formula; space group; functional; volume [Å³/atom]
ZrTiSi2O8; I-4; MACE-MPA-0+D3(BJ) (machine-learned potential); 9